DFT results

Crystal, System, Functional, Remark, "Calculated gap of the thin slab with its surface states (after the step, with any gaseous product gone) [eV]", "Highest occupied level of the slab (after the step, with any gaseous product gone, relative to vacuum) [eV]", "Lowest unoccupied level of the slab (after the step, with any gaseous product gone, relative to vacuum) [eV]"
Si(100)-2×1 surface with one OH and one H per dimer and all OH groups aligned on one side of the row, "reaction O-H* + O-SiH2(NEt2)* → (O)2SiH2* + HNEt2 (later ligand exchange; following O-H* + SiH2(NEt2)2 → O-SiH2(NEt2)* + HNEt2; the grafted Si is bonded to one O of the surface), 1.18 nm² surface cell", HSE06-D3(BJ)//r2SCAN+rVV10, "its k-points omit Γ, so the gap may be too wide; may be largely strain", 2.00, -5.43, -3.44